First-principles data

r2SCAN-L gives a neutral S vacancy (next to 3 Mg and 3 Sr) in Sr2MgS3 in P-3m1 (24-atom cell, from the pure elements) (remark: doubtful: it includes the strain energy of another functional's geometry) a defect formation enthalpy ΔHf of 4.91 eV.

SevenNet-l3i5+D3(BJ) (machine-learned potential) predicts that a neutral vacancy on the hydrogen sublattice (VH) in LiCa2TcH6 in #225 (40-atom supercell, referenced to the pure elements) has a defect formation enthalpy ΔHf of 1.02 eV.

HSE03 gives a (001)-oriented surface of NiAu6Cu5 in #71 (film thickness 11.9 Å) (remark: doubtful: it includes the strain energy of another functional's geometry) a specific surface energy of 1.12 J/m2.

DFT-LDA gives Ga3S4 in #12 a density of states within about 0.4 eV of the Fermi energy of 0.172 states/eV per atom.

PET-OMat-S (machine-learned potential) gives CePdSb in #194 a C44 of 31.32 GPa, a νH of 0.314, a longitudinal sound velocity vl (polycrystalline) of 3.686 km s⁻¹, a transverse elastic wave velocity in the polycrystal of 1.918 km s⁻¹ and a Debye temperature ΘD from the average sound velocity of 219.5 K.

MACE-MPA-0 (machine-learned potential) predicts that Ag2Al2SSe3 in #5 has an E_f of -0.66 eV/atom.

r2SCAN+SOC gives NbTi3O8 in #25 a density of states within about 0.4 eV of the Fermi energy of 0.476 states/eV per atom.

PBEsol+SOC predicts that a ruthenium atom occupying a germanium lattice site (RuGe) in magnesium metagermanate ilmenite (sublattice concentration 1/8) has a net μ_spin per cell of 1.977 μB, a largest local magnetic moment (spin contribution) of 1.424 μB and a magnitude of the largest atomic orbital magnetic moment of 0.034 μB.

optPBE-vdW predicts that YNiSn in #189 has a density of states within about 0.2 eV of the Fermi energy of 0.396 states/eV per atom.

optB88-vdW predicts that the neutral potassium self-interstitial (K_i) in KTlAu2Te2 in #164 (periodic cell with 24 atoms) has a density of states within about 0.4 eV of the Fermi energy of 0.169 states/eV per atom.

MACE-MPA-0 (machine-learned potential) gives a (010)-oriented surface of NaMn3O6 in #12 (film thickness 16.9 Å) a specific surface energy of 1.10 J/m2.

HSE predicts that a bismuth atom occupying a selenium lattice site (BiSe) in CdGa4Sb4Se in #8 (sublattice concentration 1/4) has a computed largest eigenvalue gap in the neighborhood of the Fermi level of 0.575 eV and a computed energy gap between occupied and unoccupied states of 0.000 eV.